The (11-1) surface of CaMg5Se6 (calcium magnesium selenide) (C2/m, #12) (Se-terminated, with 2 Mg beneath, from the bulk band edges) was studied in HSE06, where its electron affinity χ equals 3.58 eV.
The (102) surface of AgCu3In4Te8 (silver copper indium telluride) (P1, #1) (Te-terminated, with Cu2In2Te2 beneath, from the bulk band edges) was studied in HSE06, where its electron affinity χ equals 4.24 eV.
The (210) surface of Cl1 Na3 O1 (Pm-3m, #221) (terminated by half a plane of NaCl, with Na2O beneath, from the bulk band edges) was studied in HSE06, where its electron affinity χ equals 1.49 eV.
The (111) surface of NdHO (P4/nmm) (ending in H2O2 over 4 Nd, from the bulk band edges) was studied in r²SCAN (remark: 4f levels left out), where its electron affinity χ equals 1.85 eV.
Within HSE06, the (011) surface of NbVO5 (Pnma) (ending in O over half a plane of O and V, from the bulk band edges) is found to have an electron affinity χ of 6.69 eV.
The (100) surface of FeRh2S4 (Fd-3m) (ending in Fe over 2 S, from the bulk band edges) was studied in r²SCAN, where its electron affinity χ equals 5.12 eV.
The (310) surface of InAl2N3 (indium aluminum nitride) (Cmc2_1, #36) (InAlN2-terminated, with Al beneath, from the bulk band edges) was studied in r²SCAN, where its electron affinity χ equals 3.24 eV.
Within HSE06, the (100) surface of C7H9Cl4Hg2NO (P-1, #2) (H2Cl-terminated, with CCl, H, C, C, N and Hg2C3H3 beneath, from the bulk band edges) is found to have an electron affinity χ of 3.60 eV.
The (112) surface of Sr2ZnMoO6 (strontium zinc molybdenum oxide) (I4/m, #87) (terminated by 2 O, with O beneath, from the bulk band edges) was studied in r²SCAN, where its electron affinity χ equals 3.95 eV.
The (001) surface of Cu2MgSiTeSe3 (Cm) (ending in half a plane of Cu over TeSe, from the bulk band edges) was studied in r²SCAN, where its electron affinity χ equals 3.61 eV.
Within r²SCAN, the (0001) surface of hexagonal elpasolite Cs2NaAlF6 (terminated by half a plane of Na, with Cs beneath, from the bulk band edges) is found to have an electron affinity χ of -1.41 eV.
The (010) surface of brownmillerite-type Ca2FeGaO5 (terminated by half a plane of O, with Fe beneath, from the bulk band edges) was studied in r²SCAN+U, where its electron affinity χ equals 3.27 eV.
Within HSE06, the (001) surface of Cr1 F1 In1 O4 (C2/m, #12) (F-terminated, with InO2 beneath, from the bulk band edges) is found to have an electron affinity χ of 6.59 eV.
The (010) surface of Ag1 Ca1 O4 P1 (Cmcm, #63) (terminated by half a plane of O, with Ag beneath, from the bulk band edges) was studied in HSE06, where its electron affinity χ equals 3.62 eV.
Within r²SCAN, the (10-10) surface of NaBaPdH3 (sodium barium palladium hydride) (P6_3/mmc, #194) (BaPdH-terminated, with 2 H beneath, from the bulk band edges) is found to have an electron affinity χ of 1.32 eV.
The (001) surface of Cs2 Ga1 H3 O14 P4 (P2_1/c, #14) (O-terminated, with H beneath, from the bulk band edges) was studied in r²SCAN, where its electron affinity χ equals 0.14 eV.